Crystal	Case	Method	Remark	Result
C in bcc Mo (at the Σ7 (321)[-111] STGB)	interstitial, 2.69 solute atoms/nm²	PBEsol + Landauer transport	the same calculation in r2SCAN missed its lab check on pure metals' clean boundaries; the solute changed the boundary's structure; may not be converged	impurity-induced excess boundary resistance (resistance × area) 0.040 fΩ m²; areal resistance 0.779 fΩ m²; ⟨R⟩, average electron reflection probability 49.0 %; G/A (Landauer) 0.6286 ×10¹⁵ S/m²
Mo solute at the fcc Cu Σ3 (111)[1-10] STGB (coherent twin)	dopant on Cu site, 3.01 dopant atoms/nm²	r²SCAN + Landauer transport	this method missed its lab check on pure metals' clean boundaries; the solute hardly binds there; the solute's site lies off the boundary plane; may not be converged	impurity-induced excess boundary resistance (resistance × area) 0.889 fΩ m²; areal resistance 0.914 fΩ m²; ⟨R⟩, average electron reflection probability 50.5 %; G/A (Landauer) 0.5526 ×10¹⁵ S/m²
F at the asymmetric 70° grain boundary (10 -6 -4 1)/(8 -6 -2 -9) in hcp Ru	lowest arrangement found, 3.97 solute atoms per nm²	LAK + Landauer transport	the same calculation in r2SCAN missed its lab check on pure metals' clean boundaries; the solute changed the boundary's structure; a lower structure may exist	impurity-induced excess boundary resistance (resistance × area) 0.167 fΩ m²; areal resistance 0.932 fΩ m²; average electron reflection coefficient, incident from the (10 -6 -4 1) grain 57.0 %; average electron reflection coefficient, incident from the (8 -6 -2 -9) grain 62.1 %; G/A (Landauer) 0.6390 ×10¹⁵ S/m²